First-principles data

Li2ZrN2 [P-3m1, #164] (uniaxially strained by +3% along [11-20], zero transverse strain) was studied in PET-OMat-S+D3(BJ) (machine-learned potential), where its energy relative to the unstrained cell equals 9.880 meV/atom and its uniaxial stress, positive in tension equals 10.39 GPa.

Within PBEsol, α-ZnSO4 (uniaxially strained by +1.6% along [010], zero transverse strain) is found to have an energy relative to the unstrained cell of 0.582 meV/atom and a uniaxial stress, positive in tension of 1.573 GPa.

ordered W0.5Mo0.5N [Cc, #9] ((001) biaxial strain, ε = -3%) was studied in SevenNet-0 (machine-learned potential), where its energy relative to the unstrained cell equals 42.53 meV/atom and its mean in-plane stress, positive in tension equals -22.51 GPa.

Within r2SCAN, LaYSc2O6 [P-3m1, #164] ((0001) biaxial strain, ε = -0.5%) is found to have an energy relative to the unstrained cell of 0.657 meV/atom and a mean in-plane stress, positive in tension of -1.272 GPa.

ordered Ga0.5Al0.5As [P3m1, #156] (+4.5% (0001) biaxial strain, out-of-plane dimension fixed) was studied in PBEsol, where its energy relative to the unstrained cell equals 46.28 meV/atom and its mean in-plane stress, positive in tension equals 6.487 GPa.

Mn2SSe [P-6m2] (+2% uniaxial strain along [1-100]) was studied in SevenNet-l3i5 (machine-learned potential) (remark: doubtful: it relaxed to a cell whose proportions differ from the given one's by over 8%), where its energy relative to the unstrained cell equals 2.194 meV/atom and its uniaxial stress, positive in tension equals 1.978 GPa.

Within PBE, GeSi4 [R3m] (-2% uniaxial strain along [0001]) is found to have an energy relative to the unstrained cell of 4.534 meV/atom and a uniaxial stress, positive in tension of -3.430 GPa.

LiSbO2 [Pmma, #51] ((001) biaxial strain, ε = +1%) was studied in LDA (remark: doubtful: it relaxed to a cell whose proportions differ from the given one's by over 8%), where its energy relative to the unstrained cell equals 1.561 meV/atom and its mean in-plane stress, positive in tension equals 1.976 GPa.

Within MACE-MPA-0 (machine-learned potential), high quartz (SiO2) ((10-10) biaxial strain, ε = +1.5%) is found to have an energy relative to the unstrained cell of 4.210 meV/atom and a mean in-plane stress, positive in tension of 3.208 GPa.

Within PET-OMAD-S (machine-learned potential), AlTaO4 [C2/m] (-3.6% biaxial strain in the (001) plane, other dimensions held) is found to have an energy relative to the unstrained cell of 47.92 meV/atom and a mean in-plane stress, positive in tension of -19.63 GPa.

Within MACE-MPA-0 (machine-learned potential), HfZrCN [P2/m] (-1% uniaxial strain along [001]) is found to have an energy relative to the unstrained cell of 1.690 meV/atom and a uniaxial stress, positive in tension of -4.423 GPa.

A two-dimensional crystal of TlI (biaxially strained in plane by +4.5%) was studied in SCAN, where its energy relative to the unstrained cell equals 20.54 meV/atom and its mean in-plane stress, positive in tension equals 1.022 N/m.

Within PET-OMat-S (machine-learned potential), NaPd3 [I4/mmm, #139] ((001) biaxial strain, ε = +2%) is found to have an energy relative to the unstrained cell of 3.588 meV/atom and a mean in-plane stress, positive in tension of 1.765 GPa.

Within PBE, InSc2N3 [P-3m1, #164] ((0001) biaxial strain, ε = +0.8%) is found to have an energy relative to the unstrained cell of 1.811 meV/atom and a mean in-plane stress, positive in tension of 3.405 GPa.

Within PET-OMat-S (machine-learned potential), YFe4Al8 [I4/mmm, #139] (+1.6% (001) biaxial strain, out-of-plane dimension fixed) is found to have an energy relative to the unstrained cell of 7.173 meV/atom and a mean in-plane stress, positive in tension of 4.717 GPa.

Within LDA, MgCd2HgTe4 [Pm, #6] (strained +2.25% in shear between [010] and [100]) is found to have an energy relative to the unstrained cell of 0.838 meV/atom and a shear stress of 0.362 GPa.